We ran PET-OMat-S (machine-learned potential) on a neutral As-on-Al antisite (site 2 of 3) in ordered Ga0.4Al0.6P0.8As0.2 (space group Imm2, no. 44) (30-atom supercell, elemental reference states) and found that its E_f is 2.38 eV.
When a Ga2NiCa(001) slab (space group Cmcm, no. 63) (10.3 Å thick film) is calculated with r²SCAN+rVV10, the near-Fermi-level density of states (DOS, window half-width ≈ 0.2 eV) is 0.499 states/eV per atom.
We ran r2SCAN on a Ni3Pt2Co2(001) slab (space group I4/mmm, no. 139) (12.2 Å thick film) and found that its near-Fermi-level density of states (DOS, window half-width ≈ 0.2 eV) is 0.968 states/eV per atom, its DOS spin polarization near EF is -56.51 % and its largest atomic spin magnetic moment is 2.028 Bohr magnetons.
When a Pt-for-Pd substitution in Bi2PdRuHf2 (space group Fdd2, no. 43) (1/4 substitution) is calculated with HSE06, the theoretical largest spacing between adjacent energy levels near the Fermi level is 0.565 eV and the theoretical HOMO-LUMO energy gap ΔEHL is 0.565 eV.
We ran r2SCAN on SnTiScNaO6 (space group R3, no. 146) and found that its cell volume per atom is 11.5 Å3/atom.
When SnSc2O2 (space group I4/mmm, no. 139) is calculated with MGGAC, the near-Fermi-level density of states (DOS, window half-width ≈ 0.4 eV) is 0.115 states/eV per atom.
We ran PBEsol on a neutral Si-on-Mg antisite in BaMg2AgSi (space group I4mm) (25-atom cell) and found that its near-Fermi-level density of states (DOS, window half-width ≈ 0.4 eV) is 0.430 states/eV per atom.
We ran r²SCAN+D3(BJ) on a freestanding sheet of ordered Hf0.5Zr0.25Ti0.25S2 (space group Pm, no. 6) (N = 2 layers) and found that its ionization potential is 6.55 eV.
When CoGa2 (space group P4/mmm) is calculated with PBEsol+DMFT, the largest long-lived d-shell local moment in the paramagnetic state is 0.129 Bohr magnetons, the largest instantaneous d-electron local moment is 1.367 Bohr magnetons and the quasi-particle mass in units of the bare band mass is 1.248.
We ran vdW-DF-C09 on Ru4Ba4As3PF4 (space group I4mm, no. 107) and found that its theoretical band-gap energy is 0.00 eV.
When an Al2BaTe4(101) slab (space group P4/nbm, no. 125) (7.8 Å thick film) is calculated with HSE06, the theoretical lowest direct bandgap is 2.674 eV.
We ran HSE06 on a P-for-As substitution (next to 2 Al and 2 B) in AlBAs2 (space group P-4m2, no. 115) (1/16 substitution) and found that its theoretical largest spacing between adjacent energy levels near the Fermi level is 1.216 eV and its theoretical HOMO-LUMO energy gap ΔEHL is 1.216 eV.
When a F-for-O substitution in CoB2SnO6 (space group R-3, no. 148) (1/18 substitution) is calculated with HSE06, the theoretical HOMO-LUMO energy gap ΔEHL is 0.122 eV, the total magnetization of the cell is 8 Bohr magnetons and the largest atomic spin magnetic moment is 2.755 Bohr magnetons.
When Pt4Zn2CdAl (space group Amm2) is calculated with LDA (remark: doubtful: it includes the strain energy of another functional's geometry), the mixing enthalpy with respect to I4/mmm Pt4Zn3Al and I4/mmm Pt4Cd3Al is 39.41 meV per atom.
When an α-UO3(10-10) slab (space group P-3m1, no. 164) (16.3 Å thick film) is calculated with PBEsol, the electron affinity (EA) is 5.62 eV.
When HgZr (space group P4/mmm, no. 123) is calculated with rSCAN, the near-Fermi-level density of states (DOS, window half-width ≈ 0.4 eV) is 0.926 states/eV per atom.
When a CuCa2F8(100) slab (space group C2/m, no. 12) (13.3 Å thick film) is calculated with PBEsol, the ionization potential is 7.06 eV.
We ran BEEF-vdW on the (110) surface of CrTiZrN3 (space group I4mm) (8.7 Å film) and found that its near-Fermi-level density of states (DOS, window half-width ≈ 0.2 eV) is 0.278 states/eV per atom, its DOS spin polarization near EF is -28.96 % and its largest atomic spin magnetic moment is 3.236 Bohr magnetons.
We ran HSE06 on SnHfCd2Cu4S8 (space group Amm2, no. 38) and found that its cell volume per atom is 21.5 Å3/atom.
When the (100) surface of TaCu (space group P4/nmm) (11.1 Å film) is calculated with HSE06, the theoretical band-gap energy is 0.00 eV.
When a Li-for-Cu substitution in Al9Cu2Pt4 (space group P-1, no. 2) (1/4 substitution) is calculated with r²SCAN+rVV10, the near-Fermi-level density of states (DOS, window half-width ≈ 0.4 eV) is 0.211 states/eV per atom.
When a Ga4Mg2Ca3(010) slab (space group C2/m, no. 12) (9.0 Å thick film) is calculated with r2SCAN, the near-Fermi-level density of states (DOS, window half-width ≈ 0.2 eV) is 0.509 states/eV per atom.
When Au substituting for Rh (next to 5 Pt and 7 Rh) in Rh7Pt5 (space group C2/m) (1 in 21) is calculated with HSE06, the near-Fermi-level density of states (DOS, window half-width ≈ 0.4 eV) is 1.086 states/eV per atom.
We ran HSE06 on neutral interstitial C in Si6CGe5 (space group Pm, no. 6) (supercell size: 24 atoms) (remark: doubtful: the average over energy may be far from the value at the Fermi level itself, and can even change the other way) and found that its near-Fermi-level density of states (DOS, window half-width ≈ 0.4 eV) is 0.030 states/eV per atom.
When a neutral vacancy on the Mo sublattice (site 2 of 4) in ordered MoS0.25Se1.25Te0.5 (space group P1, no. 1) (supercell size: 24 atoms) is calculated with HSE06, the theoretical HOMO-LUMO energy gap ΔEHL is 0.000 eV.
We ran vdW-DF2 on a Co-for-Ru substitution in Ru2SrSiP (space group I4mm, no. 107) (1/10 substitution) and found that its near-Fermi-level density of states (DOS, window half-width ≈ 0.4 eV) is 0.411 states/eV per atom.
We ran PBEsol on the (110) surface of MnRhSb (space group F-43m) (10.6 Å film) and found that its near-Fermi-level density of states (DOS, window half-width ≈ 0.2 eV) is 0.675 states/eV per atom, its DOS spin polarization near EF is 0.17 % and its largest atomic spin magnetic moment is 3.852 Bohr magnetons.
When ordered NbWS3.5Te0.5 (space group P1, no. 1) is calculated with GFN1-xTB (tight binding), the near-Fermi-level density of states (DOS, window half-width ≈ 0.4 eV) is 0.612 states/eV per atom.
We ran HSE06 on Zr2N2O (space group I4/mmm) and found that its theoretical largest spacing between adjacent energy levels near the Fermi level is 2.710 eV and its theoretical HOMO-LUMO energy gap ΔEHL is 2.710 eV.
When an OsBa2H6(111) slab (space group Fm-3m, no. 225) (9.2 Å thick film) is calculated with HSE06, the electron affinity (EA) is 0.80 eV.
When a Zn2Fe(001) slab (space group Cmcm, no. 63) (10.5 Å thick film) is calculated with WC, the near-Fermi-level density of states (DOS, window half-width ≈ 0.2 eV) is 0.641 states/eV per atom and the largest atomic spin magnetic moment is 2.511 Bohr magnetons.
When PbHgMgSiP4 (space group I-4, no. 82) is calculated with PBEsol (remark: doubtful), the electron effective mass m* is 0.09 m_e.